DFT results

AgBaSb (P6_3/mmc, #194) was studied in SOGGA, where its Voigt–Reuss–Hill shear modulus equals 29.77 GPa, its Young's modulus (Voigt–Reuss–Hill average) equals 73.66 GPa, its elastic modulus C11 equals 109.3 GPa, its elastic modulus C12 equals 37.91 GPa, its elastic modulus C13 equals 26.45 GPa and its elastic modulus C33 equals 52.41 GPa. GeTi3 (Pm-3n, #223) was studied in SCAN+rVV10, where its D(E) averaged from about 0.4 eV below to about 0.4 eV above EF equals 1.332 states/eV per atom. Within HSE, Ag2Bi2S3Se3Sr2 (Pm, #6) (1 + 1 superlattice) is found to have a calculated band gap of 1.68 eV. Within HSE, Al2NbTi (P4/mmm, #123) (1 + 1 superlattice) is found to have a compression modulus of 139 GPa. Within HSE, PdPtSi (P4/nmm) is found to have a D(E) averaged from about 0.4 eV below to about 0.4 eV above EF of 0.157 states/eV per atom. PtGeO (Pca21) was studied in MACE-MPA-0 (machine-learned potential), where its formation energy from the elements equals -0.78 eV/atom. Within GGA-PBEsol, SbTaZr2 (P4/mmm, #123) is found to have a cell volume per atom of 20.4 Å^3/atom. Within r²SCAN, CMgY3 (Pm-3m, #221) is found to have a formation energy from the elements of -0.33 eV/atom.